Relaxed structures from a DFT study of Mg on Al's site next to a vacancy of Al in Al2O3 (R-3c)

They can include metastable forms and reference structures, such as a clean host or a free molecule. Learned potentials proposed many of the starting structures, and made any amorphous part.

A periodic cell (Al74MgO114, charge -1, net moment 1 μB), relaxed in HSE06:
189
Lattice="4.7529 10.9763 -4.3267 7.1293 -9.6043 -4.3267 -11.8822 -1.372 -4.3267" pbc="T T T"
O -0.729 -1.476 -11.889
O 1.648 0.114 -11.902
O -0.913 1.372 -11.896
Al 0.012 0.013 -11.055
Al 0.006 -2.749 -10.585
Al 2.377 1.386 -10.568
Al -2.352 1.382 -10.548
O 0.75 -1.278 -9.756
O 3.314 -0.001 -9.755
O 3.161 2.874 -9.805
O 0.951 4.145 -9.781
O -1.665 5.385 -9.775
O -1.649 -5.367 -9.736
O -3.837 -4.096 -9.726
O 0.918 -4.117 -9.74
O 3.116 -2.864 -9.749
O -1.646 -2.845 -9.737
O 5.493 -1.269 -9.738
O -4.011 -1.249 -9.721
O -1.427 0.02 -9.679
O -4.013 1.259 -9.726
O 0.72 1.259 -9.704
O 5.49 1.252 -9.732
O -1.605 2.811 -9.676
O -3.821 4.102 -9.732
Al -4.76 -5.476 -8.891
Al -0.001 -5.488 -8.898
Al -2.363 -1.361 -8.87
Al 2.417 -1.389 -8.91
Al 7.126 -1.368 -8.877
Al -4.744 2.731 -8.882
Al 4.767 2.742 -8.902
Al -2.386 6.849 -8.904
Al 0.103 2.837 -8.778
Al -4.755 -8.226 -8.421
Al -2.374 -4.109 -8.414
Al 2.382 -4.128 -8.414
Al 0.075 -0.085 -8.433
Al -4.732 -0.001 -8.386
Al 4.759 0.007 -8.41
Al 9.508 0.004 -8.407
Al -2.362 4.092 -8.41
Al 2.431 4.141 -8.445
Al -4.755 8.234 -8.428
O 1.587 2.766 -7.739
O -0.745 4.035 -7.676
O -0.926 -9.612 -7.586
O -3.108 -8.347 -7.582
O -5.486 -6.75 -7.572
O -0.729 -6.74 -7.591
O -3.297 -5.476 -7.585
O 1.45 -5.489 -7.568
O -5.485 -4.225 -7.58
O -0.726 -4.229 -7.577
O 4.023 -4.224 -7.57
O -3.1 -2.628 -7.566
O 1.657 -2.648 -7.579
O 6.397 -2.614 -7.559
O -5.634 -1.391 -7.571
O -0.906 -1.404 -7.579
O 3.858 -1.387 -7.593
O 8.582 -1.362 -7.566
O 1.715 -0.157 -7.643
O 6.409 -0.103 -7.563
O -5.464 1.489 -7.566
O 4.038 1.494 -7.592
O 8.794 1.484 -7.551
O -3.27 2.72 -7.554
O 6.221 2.749 -7.568
O -5.468 3.999 -7.574
O 4.064 4.024 -7.594
O 8.794 4.008 -7.551
O -7.851 5.604 -7.571
O -3.107 5.594 -7.583
O 1.651 5.6 -7.583
O -0.927 6.848 -7.58
O -5.672 6.858 -7.579
O -3.107 8.118 -7.582
O -3.059 -0.082 -7.549
O -0.449 1.263 -7.189
Al 2.32 1.44 -6.803
Al -0.047 5.395 -6.798
Al -7.122 -6.852 -6.722
Al -2.377 -6.857 -6.748
Al 2.358 -6.86 -6.704
Al -4.755 -2.751 -6.727
Al 0.006 -2.758 -6.73
Al 4.742 -2.742 -6.726
Al 9.509 -2.724 -6.722
Al -7.105 1.373 -6.715
Al 7.134 1.388 -6.714
Al -4.746 5.484 -6.732
Al 4.764 5.486 -6.726
Al -2.381 9.601 -6.735
Al -2.332 1.417 -6.581
Al -4.755 -5.491 -6.257
Al 0.003 -5.488 -6.257
Al -7.115 -1.362 -6.259
Al 2.372 -1.352 -6.27
Al 4.726 2.74 -6.262
Al -2.361 6.848 -6.259
Al 2.375 6.843 -6.26
Al 2.376 -9.601 -6.236
Al 4.734 -5.485 -6.25
Al -2.399 -1.382 -6.243
Al 7.124 -1.351 -6.231
Al -4.738 2.732 -6.236
Al -9.534 2.761 -6.249
Al 7.137 6.858 -6.249
O 0.455 1.234 -6.021
O 3.049 0.136 -5.471
O 3.038 2.662 -5.481
O 3.102 -8.124 -5.376
O 0.929 -6.852 -5.406
O 5.67 -6.86 -5.406
O -1.634 -5.583 -5.418
O 3.099 -5.59 -5.382
O 7.843 -5.586 -5.392
O -8.787 -4.001 -5.417
O -4.033 -4.009 -5.413
O 0.726 -4.012 -5.407
O 5.473 -3.995 -5.409
O -6.221 -2.751 -5.413
O -1.467 -2.76 -5.41
O 3.289 -2.733 -5.412
O -8.796 -1.478 -5.436
O -4.041 -1.503 -5.395
O 0.706 -1.501 -5.427
O 5.468 -1.466 -5.408
O -6.404 0.108 -5.373
O -3.903 1.343 -5.379
O -8.598 1.377 -5.425
O 5.673 1.381 -5.414
O -6.404 2.634 -5.41
O -4.043 4.235 -5.402
O 5.481 4.219 -5.403
O 0.819 4.438 -5.383
O -1.451 5.479 -5.412
O 3.312 5.491 -5.401
O 0.738 6.717 -5.405
O 5.488 6.747 -5.404
O 3.096 8.334 -5.4
O 0.918 9.595 -5.396
O -1.743 0.052 -5.342
O -1.807 2.593 -5.314
Al 4.757 -8.233 -4.552
Al -2.388 -4.118 -4.568
Al 2.374 -4.107 -4.563
Al -9.51 0.003 -4.574
Al -0.092 -0.043 -4.595
Al 4.718 0.03 -4.584
Al -2.368 4.092 -4.591
Al 4.751 8.232 -4.57
Al -4.766 -0.018 -4.545
Al 2.436 4.098 -4.536
Al 2.387 -6.855 -4.069
Al -4.765 -2.756 -4.086
Al -0.013 -2.755 -4.089
Al 4.745 -2.728 -4.089
Al -7.13 1.368 -4.081
Al 4.769 5.491 -4.086
Al -2.419 1.408 -4.045
Mg 2.435 1.383 -3.972
Al -0.024 5.515 -4.032
O 4.005 -1.246 -3.264
O 1.35 -0.062 -3.287
O -0.73 1.259 -3.267
O 1.58 2.967 -3.264
O 1.657 -5.374 -3.231
O -0.922 -4.123 -3.24
O 3.829 -4.108 -3.245
O -3.12 -2.866 -3.237
O 1.637 -2.864 -3.249
O -5.485 -1.273 -3.237
O -0.776 -1.293 -3.247
O -3.321 0.003 -3.208
O -5.499 1.259 -3.213
O 4.165 1.252 -3.21
O -3.14 2.865 -3.174
O -0.934 4.131 -3.239
O 3.842 4.113 -3.247
O 1.651 5.423 -3.219
Al -2.396 -1.383 -2.397
Al 2.349 -1.363 -2.431
Al -0.017 2.752 -2.422
Al -0.011 -0.005 -1.951
O 0.908 -1.374 -1.083
O -1.652 -0.113 -1.079
O 0.727 1.488 -1.104

A periodic cell (Al74MgO114, charge -2, net moment 2 μB), relaxed in HSE06:
189
Lattice="4.7529 10.9763 -4.3267 7.1293 -9.6043 -4.3267 -11.8822 -1.372 -4.3267" pbc="T T T"
O -0.729 -1.498 -11.899
O 1.646 0.098 -11.93
O -0.917 1.377 -11.787
Al 0.022 -0.039 -11.061
Al 0.002 2.757 -10.843
Al 0.009 -2.751 -10.579
Al -2.399 1.337 -10.574
Al 2.434 1.372 -10.585
O -1.645 2.866 -9.863
O 0.884 4.104 -9.916
O -1.623 -5.374 -9.765
O 0.738 1.275 -9.841
O 3.154 2.826 -9.778
O -3.835 4.121 -9.755
O -3.84 -4.124 -9.727
O 0.93 -4.117 -9.747
O -1.65 -2.856 -9.74
O 3.101 -2.85 -9.734
O -4.025 -1.267 -9.722
O 0.728 -1.264 -9.749
O 5.485 -1.257 -9.725
O -1.462 -0.005 -9.705
O 3.306 -0.014 -9.737
O -4.031 1.255 -9.729
O 5.486 1.261 -9.726
O -1.653 5.395 -9.707
Al 0.01 -5.486 -8.9
Al -2.36 -1.369 -8.872
Al 2.357 -1.364 -8.899
Al 7.134 -1.367 -8.877
Al -4.722 2.762 -8.895
Al 4.728 2.766 -8.889
Al -2.386 6.846 -8.867
Al -4.785 -5.513 -8.812
Al -2.38 -4.114 -8.425
Al 2.382 -4.113 -8.425
Al -4.752 0 -8.415
Al 4.757 -0.001 -8.417
Al 9.504 0.027 -8.412
Al -0.027 0.141 -8.425
Al -2.214 4.056 -8.424
Mg 2.288 4.106 -8.439
Al -4.749 8.243 -8.429
O -0.917 -9.622 -7.585
O -0.716 -6.736 -7.596
O -3.293 -5.478 -7.63
O 1.457 -5.48 -7.584
O -5.493 -4.207 -7.557
O -0.717 -4.209 -7.607
O 4.022 -4.218 -7.566
O -3.108 -2.634 -7.567
O 1.647 -2.632 -7.577
O -5.685 -1.365 -7.566
O -0.923 -1.359 -7.576
O 3.829 -1.377 -7.568
O 8.59 -1.365 -7.562
O -3.122 -0.122 -7.56
O 1.645 -0.107 -7.593
O 6.403 -0.121 -7.562
O -5.47 1.482 -7.571
O 4.035 1.453 -7.554
O 8.783 1.478 -7.551
O -3.274 2.737 -7.596
O 6.234 2.721 -7.577
O -5.472 4.005 -7.576
O 8.766 4.008 -7.606
O -7.857 5.59 -7.578
O -3.088 5.592 -7.571
O -5.67 6.855 -7.582
O -3.11 8.122 -7.567
O -3.113 -8.337 -7.507
O -5.497 -6.727 -7.502
O 6.406 -2.63 -7.549
O 4.103 3.979 -7.546
O 1.608 5.709 -7.547
O -0.926 6.892 -7.546
O -0.75 1.423 -7.443
O 1.524 2.671 -7.368
O -0.74 4.068 -7.449
Al -4.729 5.487 -6.75
Al 4.751 5.47 -6.752
Al -7.183 -6.856 -6.745
Al 2.376 -6.859 -6.734
Al -2.347 -6.824 -6.718
Al -4.758 -2.726 -6.717
Al -0.016 -2.728 -6.747
Al 4.757 -2.744 -6.725
Al 9.508 -2.732 -6.722
Al 2.426 1.26 -6.654
Al -7.103 1.354 -6.73
Al -2.382 1.356 -6.715
Al 7.136 1.363 -6.733
Al -0.001 5.504 -6.718
Al -2.369 9.605 -6.733
Al 0.003 -5.473 -6.26
Al 4.744 -5.488 -6.261
Al 2.366 -1.409 -6.254
Al -9.405 2.738 -6.313
Al -4.743 2.749 -6.259
Al -0.076 2.738 -6.34
Al 4.774 2.756 -6.274
Al 2.36 6.865 -6.259
Al 2.384 -9.585 -6.228
Al -4.779 -5.451 -6.223
Al -7.154 -1.379 -6.228
Al -2.378 -1.373 -6.243
Al 7.132 -1.38 -6.236
Al -2.375 6.858 -6.243
Al 7.121 6.857 -6.249
O 7.896 -5.465 -5.563
O 5.613 -6.843 -5.527
O -1.638 -5.538 -5.486
O 3.12 -8.111 -5.412
O 0.925 -6.855 -5.42
O 3.091 -5.585 -5.424
O -8.781 -4.007 -5.409
O -4.031 -3.985 -5.407
O 0.73 -3.995 -5.419
O 5.481 -4.003 -5.387
O 3.296 -2.751 -5.406
O -6.219 -2.741 -5.396
O -1.46 -2.744 -5.409
O -8.795 -1.48 -5.411
O -4.038 -1.476 -5.407
O 0.719 -1.489 -5.42
O 5.478 -1.481 -5.398
O -6.41 0.111 -5.412
O -1.686 0.084 -5.369
O 3.111 0.069 -5.396
O 0.929 1.349 -5.368
O -8.6 1.38 -5.394
O -3.849 1.369 -5.414
O 5.671 1.371 -5.403
O -6.4 2.63 -5.423
O -1.674 2.625 -5.383
O 3.103 2.619 -5.428
O -4.021 4.236 -5.42
O 0.732 4.224 -5.409
O 5.5 4.227 -5.393
O -1.465 5.522 -5.357
O 3.29 5.479 -5.403
O 5.474 6.743 -5.414
O 0.729 6.76 -5.369
O 3.099 8.346 -5.406
O 0.922 9.614 -5.394
Al 4.879 -8.13 -4.56
Al -2.376 -4.135 -4.563
Al 2.368 -4.126 -4.567
Al -9.641 0.045 -4.56
Al -4.759 0.007 -4.555
Al -0.018 0 -4.573
Al 4.754 0.003 -4.551
Al -2.372 4.114 -4.568
Al 2.356 4.093 -4.597
Al 4.747 8.228 -4.571
Al 2.384 -6.883 -4.109
Al -4.75 -2.737 -4.073
Al -0.007 -2.747 -4.094
Al 4.746 -2.739 -4.085
Al -7.151 1.361 -4.083
Al -2.38 1.381 -4.078
Al -0.014 5.481 -4.085
Al 4.764 5.482 -4.107
Al 2.328 1.365 -4.047
O 1.655 -5.381 -3.255
O 1.458 -0.05 -3.272
O -0.74 1.235 -3.261
O -3.141 2.872 -3.286
O 3.856 4.1 -3.264
O -0.916 -4.118 -3.248
O 3.821 -4.101 -3.249
O 1.643 -2.862 -3.249
O -3.102 -2.809 -3.243
O -5.48 -1.252 -3.241
O -0.73 -1.273 -3.239
O 4.024 -1.262 -3.239
O -3.308 0.014 -3.231
O -5.494 1.263 -3.249
O 4.011 1.262 -3.248
O 1.658 2.872 -3.246
O -0.909 4.12 -3.236
O 1.641 5.373 -3.22
Al -2.375 -1.354 -2.396
Al 2.371 -1.379 -2.4
Al -0.048 2.683 -2.306
Al 0.009 -0.009 -1.935
O 0.767 1.446 -1.214
O 0.916 -1.393 -1.09
O -1.631 -0.099 -1.057

A periodic cell (Al74MgO114, charge -3, net moment 1 μB), relaxed in HSE06:
189
Lattice="4.7529 10.9763 -4.3267 7.1293 -9.6043 -4.3267 -11.8822 -1.372 -4.3267" pbc="T T T"
O -0.727 -1.494 -11.901
O 1.651 0.091 -11.921
O -0.92 1.374 -11.781
Al 0.025 -0.039 -11.059
Al 0.002 2.759 -10.843
Al 0.005 -2.752 -10.581
Al -2.401 1.336 -10.57
Al 2.434 1.373 -10.581
O -1.648 2.861 -9.854
O 0.882 4.108 -9.916
O -1.626 -5.366 -9.767
O 0.735 1.27 -9.832
O 3.157 2.824 -9.769
O -3.836 4.12 -9.753
O -3.83 -4.124 -9.738
O 0.93 -4.117 -9.747
O -1.648 -2.85 -9.744
O 3.1 -2.848 -9.735
O -4.027 -1.266 -9.721
O 0.727 -1.267 -9.747
O 5.484 -1.256 -9.725
O -1.465 -0.006 -9.701
O 3.307 -0.015 -9.733
O -4.033 1.254 -9.724
O 5.486 1.26 -9.723
O -1.651 5.393 -9.707
Al -4.731 -5.646 -8.889
Al -0.001 -5.486 -8.905
Al -2.361 -1.373 -8.872
Al 2.356 -1.365 -8.897
Al 7.134 -1.372 -8.876
Al -4.723 2.762 -8.889
Al 4.729 2.765 -8.885
Al -2.382 6.845 -8.87
Al -2.395 -4.12 -8.438
Al 2.379 -4.116 -8.427
Al -4.756 0.003 -8.408
Al 4.758 -0.004 -8.414
Al 9.504 0.025 -8.412
Al -0.028 0.144 -8.422
Al -2.21 4.056 -8.425
Mg 2.287 4.107 -8.44
Al -4.748 8.247 -8.433
O -0.911 -9.625 -7.579
O -0.718 -6.738 -7.594
O -3.29 -5.475 -7.617
O 1.452 -5.48 -7.583
O -5.484 -4.212 -7.555
O -0.722 -4.207 -7.608
O 4.01 -4.214 -7.567
O -3.106 -2.63 -7.57
O 1.644 -2.632 -7.577
O 6.407 -2.63 -7.552
O -5.683 -1.366 -7.564
O -0.923 -1.356 -7.573
O 3.83 -1.38 -7.567
O 8.591 -1.359 -7.566
O -3.123 -0.118 -7.556
O 1.646 -0.107 -7.591
O 6.402 -0.122 -7.56
O -5.479 1.484 -7.566
O 4.036 1.451 -7.551
O -3.276 2.737 -7.594
O 6.234 2.719 -7.573
O -5.472 4.006 -7.575
O 8.76 4.004 -7.597
O -7.848 5.598 -7.581
O -3.088 5.592 -7.572
O -5.666 6.857 -7.582
O -0.927 6.892 -7.551
O -3.109 8.121 -7.566
O -3.104 -8.357 -7.478
O -5.505 -6.741 -7.491
O 8.78 1.476 -7.548
O 4.106 3.979 -7.547
O 1.609 5.71 -7.55
O -0.751 1.424 -7.439
O 1.526 2.671 -7.368
O -0.74 4.069 -7.447
Al -7.18 -6.858 -6.741
Al 2.373 -6.859 -6.733
Al -2.352 -6.825 -6.721
Al 4.76 -2.751 -6.721
Al -4.759 -2.735 -6.724
Al -0.019 -2.729 -6.748
Al 9.504 -2.745 -6.739
Al -7.134 1.372 -6.725
Al -2.382 1.359 -6.705
Al 7.132 1.358 -6.728
Al -4.729 5.488 -6.75
Al -0.001 5.506 -6.711
Al 4.749 5.471 -6.749
Al -2.368 9.604 -6.732
Al 2.426 1.262 -6.649
Al 0.001 -5.473 -6.263
Al 4.747 -5.491 -6.269
Al -4.777 -5.446 -6.259
Al 2.368 -1.41 -6.251
Al -9.508 2.748 -6.274
Al -4.746 2.747 -6.255
Al -0.072 2.741 -6.334
Al 4.771 2.758 -6.268
Al 2.36 6.863 -6.26
Al 7.124 6.857 -6.251
Al 2.382 -9.586 -6.229
Al -7.152 -1.374 -6.227
Al -2.38 -1.37 -6.242
Al 7.138 -1.391 -6.23
Al -2.374 6.858 -6.245
O 5.585 -6.851 -5.519
O -1.635 -5.539 -5.482
O 7.907 -5.531 -5.527
O 3.112 -8.115 -5.408
O 0.923 -6.855 -5.419
O 3.087 -5.586 -5.424
O -8.777 -4.009 -5.411
O -4.03 -3.983 -5.407
O 0.731 -3.995 -5.421
O 5.479 -4.011 -5.39
O 3.298 -2.751 -5.406
O -6.218 -2.738 -5.394
O -1.46 -2.743 -5.411
O -8.791 -1.483 -5.41
O -4.037 -1.475 -5.407
O 0.717 -1.488 -5.42
O 5.481 -1.483 -5.4
O -6.406 0.111 -5.41
O -1.685 0.084 -5.363
O 3.113 0.068 -5.399
O 0.931 1.347 -5.372
O -8.592 1.377 -5.395
O -3.848 1.371 -5.413
O 5.669 1.369 -5.4
O -6.398 2.634 -5.418
O -1.675 2.624 -5.384
O 3.103 2.624 -5.427
O -4.02 4.237 -5.42
O 0.735 4.223 -5.415
O 5.504 4.225 -5.391
O -1.465 5.527 -5.362
O 3.306 5.48 -5.422
O 5.48 6.743 -5.414
O 0.723 6.768 -5.386
O 3.1 8.343 -5.407
O 0.919 9.613 -5.395
Al 4.872 -8.136 -4.556
Al -2.377 -4.136 -4.566
Al 2.373 -4.124 -4.568
Al -4.756 0.011 -4.555
Al -0.016 0.01 -4.563
Al -9.65 0.059 -4.557
Al -2.362 4.118 -4.563
Al 2.359 4.111 -4.572
Al 4.751 8.227 -4.573
Al 4.751 -0.004 -4.548
Al 2.382 -6.882 -4.108
Al 4.779 -2.756 -4.085
Al -4.749 -2.738 -4.078
Al -0.006 -2.745 -4.097
Al -7.156 1.358 -4.088
Al -2.362 1.389 -4.06
Al -0.001 5.471 -4.07
Al 4.757 5.478 -4.102
Al 2.324 1.375 -4.04
O 1.654 -5.381 -3.255
O -0.913 -4.115 -3.252
O 1.646 -2.863 -3.251
O 1.464 -0.055 -3.279
O -3.152 2.872 -3.287
O 1.66 2.87 -3.253
O -0.936 4.123 -3.253
O 3.846 4.11 -3.256
O 1.679 5.407 -3.296
O 3.822 -4.105 -3.249
O -3.1 -2.806 -3.246
O -5.477 -1.253 -3.239
O -0.731 -1.275 -3.239
O 4.031 -1.269 -3.241
O -3.307 0.017 -3.228
O -0.729 1.243 -3.245
O -5.496 1.262 -3.247
O 4.011 1.26 -3.247
Al -2.376 -1.354 -2.394
Al 2.377 -1.378 -2.402
Al -0.005 2.743 -2.199
Al 0.005 -0.004 -1.94
O 0.764 1.402 -1.196
O 0.917 -1.4 -1.095
O -1.639 -0.106 -1.055

A periodic cell (Al74MgO114, charge -1, net moment 1 μB), relaxed in DD-r2SCAN (32.2% exact exchange):
189
Lattice="4.7188 10.8976 -4.2966 7.0782 -9.5354 -4.2966 -11.797 -1.3622 -4.2966" pbc="T T T"
O -0.726 -1.465 -11.809
O 1.634 0.113 -11.822
O -0.908 1.362 -11.816
Al 0.01 0.013 -10.98
Al 0.004 -2.729 -10.515
Al -2.337 1.371 -10.479
Al 2.358 1.376 -10.497
O -1.639 -5.33 -9.672
O -3.812 -4.068 -9.663
O 0.91 -4.087 -9.676
O -1.635 -2.825 -9.671
O 3.093 -2.843 -9.684
O 0.743 -1.269 -9.69
O 5.451 -1.26 -9.674
O -3.983 -1.241 -9.657
O 3.287 -0.001 -9.69
O 5.45 1.244 -9.668
O -3.986 1.25 -9.662
O 3.136 2.853 -9.738
O -3.797 4.073 -9.667
O 0.941 4.114 -9.713
O -1.654 5.346 -9.709
O -1.419 0.019 -9.615
O 0.714 1.251 -9.639
O -1.595 2.79 -9.611
Al -4.727 -5.437 -8.831
Al -0.002 -5.449 -8.838
Al -2.348 -1.352 -8.811
Al 2.397 -1.378 -8.85
Al 7.077 -1.362 -8.825
Al -4.712 2.711 -8.822
Al 4.73 2.723 -8.842
Al -2.371 6.8 -8.844
Al 0.099 2.814 -8.715
Al -4.722 -8.167 -8.366
Al -2.359 -4.08 -8.36
Al 2.364 -4.099 -8.359
Al 0.073 -0.083 -8.378
Al 4.725 0.006 -8.356
Al 9.438 0.004 -8.353
Al -2.347 4.063 -8.355
Al 2.41 4.111 -8.388
Al -4.723 8.174 -8.373
Al -4.7 -0.001 -8.332
O 1.575 2.744 -7.686
O 1.699 -0.155 -7.591
O -0.742 4.008 -7.623
O -0.92 -9.543 -7.536
O -3.088 -8.287 -7.532
O -5.448 -6.702 -7.522
O -0.726 -6.692 -7.54
O -3.274 -5.437 -7.535
O 1.44 -5.449 -7.518
O -5.447 -4.194 -7.53
O -0.723 -4.198 -7.527
O 3.994 -4.193 -7.521
O -3.08 -2.61 -7.516
O 1.643 -2.63 -7.529
O 6.349 -2.595 -7.508
O -5.595 -1.381 -7.522
O -0.9 -1.393 -7.528
O 3.829 -1.377 -7.543
O 8.521 -1.353 -7.517
O -3.039 -0.081 -7.501
O 6.362 -0.101 -7.515
O -5.426 1.477 -7.516
O 4.009 1.481 -7.542
O 8.729 1.473 -7.501
O -3.248 2.7 -7.505
O 6.176 2.729 -7.518
O -5.431 3.972 -7.524
O 4.032 3.995 -7.543
O 8.729 3.98 -7.502
O -7.797 5.562 -7.521
O -3.087 5.553 -7.533
O 1.635 5.558 -7.529
O -5.632 6.808 -7.529
O -0.923 6.801 -7.531
O -3.087 8.061 -7.532
O -0.446 1.255 -7.142
Al 2.305 1.427 -6.758
Al -0.053 5.364 -6.755
Al -7.072 -6.803 -6.677
Al -2.362 -6.808 -6.702
Al 2.341 -6.81 -6.661
Al -4.722 -2.732 -6.683
Al 0.004 -2.738 -6.685
Al 4.707 -2.722 -6.681
Al 9.438 -2.707 -6.679
Al -7.055 1.362 -6.669
Al 7.082 1.377 -6.671
Al -4.713 5.444 -6.687
Al 4.726 5.447 -6.681
Al -2.366 9.533 -6.69
Al -2.314 1.409 -6.541
Al 2.358 -9.532 -6.197
Al -4.723 -5.452 -6.217
Al 0.001 -5.449 -6.216
Al 4.7 -5.445 -6.211
Al -7.066 -1.353 -6.219
Al -2.382 -1.371 -6.203
Al 2.353 -1.344 -6.23
Al 7.072 -1.342 -6.195
Al -9.465 2.739 -6.206
Al -4.705 2.713 -6.196
Al 4.693 2.719 -6.222
Al -2.347 6.801 -6.219
Al 2.35 6.795 -6.215
Al 7.083 6.808 -6.209
O 0.45 1.227 -5.981
O 0.92 -6.803 -5.371
O 5.628 -6.81 -5.372
O -1.625 -5.542 -5.382
O 7.786 -5.545 -5.358
O -8.725 -3.974 -5.383
O -4.006 -3.981 -5.377
O 0.719 -3.984 -5.371
O 5.433 -3.967 -5.374
O -6.179 -2.731 -5.379
O -1.459 -2.74 -5.375
O 3.263 -2.714 -5.377
O -8.734 -1.467 -5.4
O -4.013 -1.49 -5.361
O 0.699 -1.489 -5.393
O 5.428 -1.455 -5.373
O 3.026 0.132 -5.435
O -8.537 1.366 -5.388
O 5.631 1.37 -5.379
O -6.358 2.615 -5.374
O 3.02 2.64 -5.443
O -4.014 4.203 -5.367
O 5.439 4.189 -5.368
O 0.813 4.374 -5.357
O -1.44 5.439 -5.379
O 3.28 5.447 -5.366
O 0.726 6.668 -5.365
O 5.445 6.699 -5.37
O 3.072 8.274 -5.365
O 0.91 9.529 -5.363
O 3.079 -8.065 -5.342
O 3.076 -5.549 -5.348
O -6.359 0.107 -5.339
O -1.73 0.052 -5.308
O -3.875 1.335 -5.345
O -1.791 2.577 -5.283
Al -0.091 -0.041 -4.565
Al 4.683 0.029 -4.554
Al -2.351 4.062 -4.561
Al 4.722 -8.173 -4.523
Al -2.373 -4.088 -4.536
Al 2.355 -4.078 -4.533
Al -9.443 0.002 -4.544
Al -4.732 -0.016 -4.516
Al 2.426 4.06 -4.499
Al 4.714 8.174 -4.54
Al -4.733 -2.734 -4.062
Al -0.015 -2.735 -4.063
Al 4.709 -2.709 -4.064
Al -7.08 1.359 -4.055
Al 4.733 5.452 -4.061
Al 2.368 -6.806 -4.044
Al -2.401 1.397 -4.023
Mg 2.417 1.369 -3.952
Al -0.024 5.483 -4.012
O 1.34 -0.062 -3.267
O 1.642 -5.337 -3.212
O -0.919 -4.093 -3.219
O 3.8 -4.079 -3.226
O -3.1 -2.844 -3.217
O 1.623 -2.843 -3.229
O -5.447 -1.264 -3.218
O -0.772 -1.284 -3.227
O 3.975 -1.239 -3.243
O -3.297 0.004 -3.19
O 4.132 1.244 -3.191
O -5.46 1.251 -3.194
O -0.727 1.25 -3.247
O -3.117 2.844 -3.157
O 1.571 2.941 -3.242
O -0.923 4.103 -3.222
O 3.816 4.083 -3.225
O 1.638 5.381 -3.206
Al -2.381 -1.372 -2.382
Al 2.331 -1.353 -2.416
Al -0.017 2.732 -2.408
Al -0.013 -0.005 -1.94
O 0.899 -1.364 -1.078
O -1.641 -0.111 -1.075
O 0.72 1.476 -1.098
